Simulation summary

Task: estimate the HSE06 result for the Al-As pair (Al<sub>Si</sub>–As<sub>Si</sub>) in quartz (silica) [P3<sub>2</sub>21] (charge +1, spin 1/2, about C1 symmetry, nucleus: O with 2 Si at 1.60 to 1.63 Å, 2.62 Å from the atom with the most spin) (remark: HSE06, which gave the structure, may spread the hole too far).
Answer: isotropic ¹⁷O hyperfine constant A<sub>iso</sub> -1.59 MHz, ¹⁷O anisotropic HFCC A<sub>aniso</sub> (A∥ = A<sub>iso</sub> + 2A_aniso) -4.14 MHz, ¹⁷O quadrupolar coupling constant C<sub>Q</sub> -5.13 MHz, quadrupolar asymmetry parameter η<sub>Q</sub> 0.12, integrated spin magnetization in the atom's Voronoi volume 0.021 electrons and p-orbital spin population in the atom's PAW sphere 0.020 electrons

Q: What does DD-PBE0 on HSE06 geometries give for interstitial Hf in monoclinic HfO2 [P21/c] (charge -1, spin 1/2, about C1 symmetry, nucleus: O with 5 Hf at 2.12 to 2.30 Å, 2.19 Å from the atom with the most spin)?
A: The isotropic ¹⁷O hyperfine constant A<sub>iso</sub> is -13.8 MHz, the ¹⁷O anisotropic HFCC A<sub>aniso</sub> (A∥ = A<sub>iso</sub> + 2A_aniso) is -1.08 MHz, the ¹⁷O quadrupolar coupling constant C<sub>Q</sub> is 1.63 MHz and the integrated spin magnetization in the atom's Voronoi volume is 0.006 electrons.

Task: estimate the r2SCAN on HSE06 geometries result for a Fe atom occupying an Al lattice site in sapphire (alumina) (charge -2, spin 3/2, about C3 symmetry, nucleus: O with 3 Al at 1.78 to 1.89 Å and 1 Fe at 2.29 Å, 2.29 Å from the atom with the most spin, mean of 3 alike) (remark: in a test radical the isotropic part was over 25% off the all-electron value).
Answer: isotropic ¹⁷O hyperfine constant A<sub>iso</sub> -13.1 MHz and ¹⁷O anisotropic HFCC A<sub>aniso</sub> (A∥ = A<sub>iso</sub> + 2A_aniso) -1.90 MHz